Calculated properties

rhombohedral LaAlO3 (R-3c), vacancy of Al next to interstitial H
functional: HSE06
remark: the host may rearrange around v_Al–H_i(+2); the host may rearrange around v_Al(+2); a lower state of v_Al(+2) may be missing; a level of v_Al–H_i may be missing
pair binding energy (positive if bound) for Fermi energy at the valence band edge: 1.20 eV